Calculated properties

a-Al2O3 slab with 7.2 surface OH per nm², reaction C6H15OSi* + H2 → C6H16OSi + H* at a full inhibitor layer of butyl(dimethylamino)dimethylsilane (bound by SiMe2(nBu)(NMe2) + H* → SiC6H15* + C2H7N; 2.7 per nm²), 1.11 nm² surface unit cell, gas-phase pressure of 10 Pa
functional: transition-state theory on r2SCAN+rVV10
remark: this method missed its lab check on layers' densities and losses; one patch of a glass that a learned potential made; the slab has a lower form
log10(net TOF / s⁻¹) at 150 °C, without competing reactions: -19.7
log10(net TOF / s⁻¹) at 250 °C, without competing reactions: -15.4
log10(net TOF / s⁻¹) at 350 °C, without competing reactions: -12.5
log10(net TOF / s⁻¹) at 450 °C, without competing reactions: -10.5

a-SiO2 slab with 4.1 surface OH per nm², reaction O-[C3H9Si]* + Mn(iPr-amd)2 → O-Mn(iPr-amd)* + [C3H9Si]iPr-amd (Mn(iPr-amd)2 = bis(N,N'-diisopropylacetamidinato)manganese) at a full inhibitor layer of (dimethylamino)trimethylsilane (bound by SiMe3(NMe2) + H* → SiC3H9* + C2H7N; 2.8 per nm²), 1.45 nm² surface unit cell, gas-phase pressure of 10 Pa
functional: transition-state theory on rev-vdW-DF2//r2SCAN+rVV10
remark: not checked against measurements; a higher saddle may lie on the way; an unconfirmed saddle; one patch of a glass that a learned potential made; the slab has a lower form; with estimated vibrations
log10(net TOF / s⁻¹) at 150 °C, without competing reactions: -42.6
log10(net TOF / s⁻¹) at 250 °C, without competing reactions: -35.8
log10(net TOF / s⁻¹) at 350 °C, without competing reactions: -31.1

monoclinic HfO2(001) after amination to coverages of 3.8 nm⁻² bridging NH2 and 3.8 nm⁻² bridging OH, reaction N-H* + HfCl4 → N-HfCl3* + HCl, 1.06 nm² surface unit cell, gas-phase pressure of 10 Pa
functional: transition-state theory on optB88-vdW//r2SCAN+rVV10
remark: r2SCAN+rVV10 missed its lab check on sticking probabilities; the slab has a lower form; with estimated vibrations
log10(net TOF / s⁻¹) at 150 °C, without competing reactions: -3.6
log10(net TOF / s⁻¹) at 250 °C, without competing reactions: -0.5
log10(net TOF / s⁻¹) at 350 °C, without competing reactions: 1.6
log10(net TOF / s⁻¹) at 450 °C, without competing reactions: 3.0

bare Cu(111), reaction HfCp(NMe2)3 → C11H22HfN3* + H* (by C-H scission; HfCp(NMe2)3 = (cyclopentadienyl)tris(dimethylamido)hafnium) at a full inhibitor layer of butyltrihydroxysilane (bound by Si(nBu)(OH)3 → SiC4H11O3* + ½ H2; 5.4 per nm²), 1.48 nm² cell, gas at 10 Pa
functional: transition-state theory on optB88-vdW//r2SCAN+rVV10
remark: not checked against measurements; a surface atom is drawn up, over an unknown barrier; from a constrained structure, not a true saddle; the final products' energy is unknown; the reference layer relaxed to a lower form; with estimated vibrations
log10(net TOF / s⁻¹) at 150 °C, without competing reactions: -35.4
log10(net TOF / s⁻¹) at 250 °C, without competing reactions: -29.1
log10(net TOF / s⁻¹) at 350 °C, without competing reactions: -24.9

clean W(110) surface, reaction Hf(MeCp)2Me2 → Hf(MeCp)Me2* + MeCp* (Hf(MeCp)2Me2 = dimethylbis(methylcyclopentadienyl)hafnium) at a full inhibitor layer of acetic acid (bound by AcOH → C2H3O2* + ½ H2; 7.4 per nm²), less one molecule per cell,, 1.48 nm² surface unit cell, gas-phase pressure of 10 Pa
functional: transition-state theory on rev-vdW-DF2//r2SCAN+rVV10
remark: not checked against measurements; a surface atom is drawn up, over an unknown barrier; from a constrained structure, not a true saddle; its electronic state is in doubt; the final products' energy is unknown; the inhibitors move aside, over an unknown barrier; with estimated vibrations
log10(net TOF / s⁻¹) at 150 °C, without competing reactions: -76.4
log10(net TOF / s⁻¹) at 250 °C, without competing reactions: -62.5
log10(net TOF / s⁻¹) at 350 °C, without competing reactions: -52.9

hydroxylated wz-ZnO(0001) slab with a bridging OH surface density of 5.6 nm⁻², reaction C6H6N* + H* → aniline at a full inhibitor layer of aniline (bound by aniline + OH* → C6H6N* + H2O; 4.9 per nm²), supercell area of 1.44 nm²
functional: transition-state theory on r2SCAN+rVV10
remark: this method missed its lab check on layers' densities and losses; the initial surface has a lower form; the loss may only thin the layer; the polar slab has an unscreened field
log10(net TOF / s⁻¹) at 150 °C, without competing reactions: -7.7
log10(net TOF / s⁻¹) at 250 °C, without competing reactions: -3.7
log10(net TOF / s⁻¹) at 350 °C, without competing reactions: -1.0
log10(net TOF / s⁻¹) at 450 °C, without competing reactions: 0.9

pristine TiN(100), reaction Ru(cymene)(chd) → Ru(chd)* + cymene* (Ru(cymene)(chd) = (1,3-cyclohexadiene)(p-cymene)ruthenium) at a full inhibitor layer of bis(dimethylamino)dimethylsilane (bound by SiMe2(NMe2)2 → SiC4H12N* + C2H6N*; 1.1 per nm²), 1.78 nm² surface unit cell, gas-phase pressure of 10 Pa
functional: transition-state theory on optB88-vdW//r2SCAN+rVV10
remark: not checked against measurements; from a constrained structure, not a true saddle; its electronic state is in doubt; the final products' energy is unknown; with estimated vibrations
log10(net TOF / s⁻¹) at 150 °C, without competing reactions: -51.0
log10(net TOF / s⁻¹) at 250 °C, without competing reactions: -41.8
log10(net TOF / s⁻¹) at 350 °C, without competing reactions: -35.4

Ge(100)-(2×1), with one H on each dimer atom, reaction Ge-H* + HfCl4 → Ge-Cl* + HfHCl3, 1.28 nm² cell, gas at 10 Pa
functional: transition-state theory on ωB97M-V//r2SCAN+rVV10
remark: r2SCAN+rVV10 missed its lab check on sticking probabilities
log10(net TOF / s⁻¹) at 150 °C, without competing reactions: -9.8
log10(net TOF / s⁻¹) at 250 °C, without competing reactions: -7.8
log10(net TOF / s⁻¹) at 350 °C, without competing reactions: -6.5
log10(net TOF / s⁻¹) at 450 °C, without competing reactions: -5.6

Si(100)-2×1 fully covered by H–Si–Si–OH dimers with the same orientation along the row, reaction O-[C3H9Si]* + MoCl5 → O-MoCl4* + [C3H9Si]Cl at a full inhibitor layer of (dimethylamino)trimethylsilane (bound by SiMe3(NMe2) + H* → SiC3H9* + C2H7N; 3.4 per nm²), less one molecule per cell,, 1.18 nm² surface unit cell, gas-phase pressure of 10 Pa
functional: transition-state theory on rev-vdW-DF2//r2SCAN+rVV10
remark: not checked against measurements; an electron may have moved between the precursor and the surface; an unconfirmed saddle; its electronic state is in doubt; with estimated vibrations
log10(net TOF / s⁻¹) at 250 °C, without competing reactions: -11.4
log10(net TOF / s⁻¹) at 400 °C, without competing reactions: -9.1
log10(net TOF / s⁻¹) at 550 °C, without competing reactions: -7.7

bare Mo(110), reaction MoF6 → MoF5* + F* at a full inhibitor layer of acetylacetone (enol) (bound by Hacac → C5H7O2* + ½ H2; 3.3 per nm²), 1.54 nm² cell, gas at 10 Pa
functional: transition-state theory on optB88-vdW//r2SCAN+rVV10
remark: not checked against measurements; a product has no bond to the surface, and might desorb; each molecule is taken to wait as the bound ion; the adsorbed precursor is ionized, so this holds only at about one per cell; the product can fall back, so it assumes a further step that takes 1 s; with estimated vibrations
log10(net TOF / s⁻¹) at 250 °C, without competing reactions: -5.2
log10(net TOF / s⁻¹) at 400 °C, without competing reactions: -2.8
log10(net TOF / s⁻¹) at 550 °C, without competing reactions: -4.3

hydroxylated hexagonal La2O3(0001), with 10.0 OH per nm², reaction Ru(tmm)(CO)3 → RuC7H6O3* (in which the surface's O-H bond parts; Ru(tmm)(CO)3 = tricarbonyl(trimethylenemethane)ruthenium) at a full inhibitor layer of aniline (bound by aniline + OH* → C6H6N* + H2O; 3.3 per nm²), less one molecule per cell,, 1.20 nm² cell, gas at 10 Pa
functional: transition-state theory on ωB97M-V//r2SCAN+rVV10
remark: not checked against measurements; other bonds change too; the product can fall back, so it assumes a further step that takes 1 s; the slab has a lower form; the surface has many forms, and lower ones may exist; with estimated vibrations
log10(net TOF / s⁻¹) at 150 °C, without competing reactions: -8.6
log10(net TOF / s⁻¹) at 250 °C, without competing reactions: -9.9
log10(net TOF / s⁻¹) at 350 °C, without competing reactions: -10.7

a-Si3N4 surface bearing 4.3 NH2 groups and 4.3 NH groups per nm², reaction [C9H21NO3Si]H* + Ru(EtCp)2 → [C9H21NO3Si]Ru(EtCp)* + EtCpH (Ru(EtCp)2 = bis(ethylcyclopentadienyl)ruthenium) at a full inhibitor layer of (3-aminopropyl)triethoxysilane (bound by APTES → SiC9H22NO3* + H*; 1.7 per nm²), less one molecule per cell,, 1.16 nm² surface unit cell, gas-phase pressure of 10 Pa
functional: transition-state theory on rev-vdW-DF2//r2SCAN+rVV10
remark: not checked against measurements; its edge-sharing tetrahedra may be unusually reactive; one patch of a glass that a learned potential made; the slab has a lower form; with estimated vibrations
log10(net TOF / s⁻¹) at 150 °C, without competing reactions: -26.6
log10(net TOF / s⁻¹) at 250 °C, without competing reactions: -21.8
log10(net TOF / s⁻¹) at 350 °C, without competing reactions: -18.5

clean Ru(10-10) surface, reaction Ru(EtCp)2 → C14H17Ru* + H* (by C-H scission; Ru(EtCp)2 = bis(ethylcyclopentadienyl)ruthenium) at a full inhibitor layer of (dimethylamino)trimethylsilane (bound by SiMe3(NMe2) → SiC5H14N* + ½ H2; 2.2 per nm²), less one molecule per cell,, 0.92 nm² surface unit cell, gas-phase pressure of 10 Pa
functional: transition-state theory on rev-vdW-DF2//r2SCAN+rVV10
remark: not checked against measurements; assumes that the H is carried off; crowded by its periodic images; its electronic state is in doubt; r2SCAN+rVV10's magnetism here may be an artefact; with estimated vibrations
log10(net TOF / s⁻¹) at 150 °C, without competing reactions: 4.2
log10(net TOF / s⁻¹) at 250 °C, without competing reactions: 4.1
log10(net TOF / s⁻¹) at 350 °C, without competing reactions: 3.9

OH-terminated wz-CoO(0001), 5.7 bridge-bonded OH per nm², a model for cobalt's native oxide, reaction Ru(PhEt)(Et-chd) → C16H21Ru* + H* (by C-H scission, and then H2O leaves to the gas, taking the surface's OH with it; Ru(PhEt)(Et-chd) = (1-ethyl-1,4-cyclohexadiene)(ethylbenzene)ruthenium), 1.40 nm² surface unit cell, gas-phase pressure of 10 Pa
functional: transition-state theory on HSE06-D3(BJ)//r2SCAN+rVV10
remark: r2SCAN+rVV10 missed its lab check on sticking probabilities; a lower path may exist; an upper limit; crowded by its periodic images; with estimated vibrations
log10(net TOF / s⁻¹) at 150 °C, without competing reactions: -8.1
log10(net TOF / s⁻¹) at 250 °C, without competing reactions: -6.3
log10(net TOF / s⁻¹) at 350 °C, without competing reactions: -5.0
log10(net TOF / s⁻¹) at 450 °C, without competing reactions: -4.1

a-TiO2 slab with 4.1 surface OH per nm², reaction O-H* + TiCl4 → O-TiCl3* + HCl at a full inhibitor layer of (dimethylamino)trimethylsilane (bound by SiMe3(NMe2) + H* → SiC3H9* + C2H7N; 3.4 per nm²), less one molecule per cell,, 1.46 nm² surface unit cell, gas-phase pressure of 10 Pa
functional: transition-state theory on optB88-vdW//r2SCAN+rVV10
remark: not checked against measurements; one patch of a glass that a learned potential made; with estimated vibrations
log10(net TOF / s⁻¹) at 150 °C, without competing reactions: 2.6
log10(net TOF / s⁻¹) at 250 °C, without competing reactions: 1.9
log10(net TOF / s⁻¹) at 350 °C, without competing reactions: 1.4

hydroxylated rutile SnO2(110) surface, terminal OH density 4.7 nm⁻² and bridging OH density 4.7 nm⁻², reaction O-[C3H9Si]* + HfCl4 → O-HfCl3* + [C3H9Si]Cl at a full inhibitor layer of (dimethylamino)trimethylsilane (bound by SiMe3(NMe2) + H* → SiC3H9* + C2H7N; 2.3 per nm²), less one molecule per cell,, 1.29 nm² surface unit cell, gas-phase pressure of 10 Pa
functional: transition-state theory on rev-vdW-DF2//r2SCAN+rVV10
remark: not checked against measurements; from a constrained structure, not a true saddle; sensitive to the slab's thickness; with estimated vibrations
log10(net TOF / s⁻¹) at 150 °C, without competing reactions: -17.2
log10(net TOF / s⁻¹) at 250 °C, without competing reactions: -11.9
log10(net TOF / s⁻¹) at 350 °C, without competing reactions: -10.0